{"compound": "a-InGaZnO4 cooled at a rate of 270 × 10¹² K/s", "system": "O atom (bonded to 2 In and 1 Zn; 3.00 Å from the defect) at interstitial H (charge -1; as H on metal; nearest metals In at 1.7 Å, Zn at 3.0 Å, Ga at 3.2 Å, Zn at 3.4 Å and Zn at 3.5 Å)", "method": "HSE06 on r2SCAN geometries", "remark": "such values missed their lab check; a learned potential made the glass; usually not the lowest form at this charge", "¹⁷O quadrupolar coupling constant C_Q [MHz]": 6.19}